{"formula": "BHMg2Ni6", "sg": "P4/mmm", "xc": "DFT-r2SCAN", "ρ_calc [g/cc]": 6.62, "energy above the convex hull of competing phases [meV/atom]": 21, "cohesive energy [eV atom⁻¹]": 4.21, "density of states at the Fermi energy [per eV per atom]": 0.08}
{"formula": "Mn2SSe", "sg": "Pmmn", "xc": "r²SCAN+rVV10", "ρ_calc [g/cc]": 5.07, "energy above the convex hull of competing phases [meV/atom]": 8, "cohesive energy [eV atom⁻¹]": 4.19}
{"formula": "Cl6MnNi2", "sg": "Pnnm", "xc": "r²SCANh", "Eg (r2SCANh) [eV]": 2.91, "Eg,dir − Eg (r2SCANh) [eV]": 0.02}
{"formula": "CrN4Nb3", "sg": "Pm-3m", "xc": "DFT-PBE", "ρ_calc [g/cc]": 7.68, "cohesive energy [eV atom⁻¹]": 6.60, "density of states at the Fermi energy [per eV per atom]": 0.48}
{"formula": "Be3CuNa2P3", "sg": "Imm2", "xc": "DFT-PBE", "volume [A^3/atom]": 14.9}
{"formula": "Ti2NiP2", "sg": "Pmn21", "xc": "DFT-r2SCAN", "energy above the convex hull of competing phases [meV/atom]": 30, "density of states at the Fermi energy [per eV per atom]": 0.39}
{"formula": "RuY2Zn3", "sg": "P63/mmc", "xc": "DFT-r2SCAN", "calculated Eg [eV]": 0.00}
{"formula": "Ba2NNa", "sg": "P63/mmc", "xc": "DFT-r2SCAN", "formation energy from the elements [eV atom⁻¹]": -0.43}
{"formula": "fluorosilane", "sg": "Cmc21", "xc": "r²SCAN+D4", "magnetization M [μ_B/atom]": 0.00}
{"formula": "NaSe6Zr3", "sg": "R-3", "xc": "r²SCAN+rVV10", "calculated Eg [eV]": 0.00}
{"formula": "As2RaRb4", "sg": "Pnma", "xc": "r²SCAN+rVV10", "volume [A^3/atom]": 41.0}
{"formula": "F6NaV", "sg": "R-3", "xc": "r²SCAN+U", "volume [A^3/atom]": 14.2}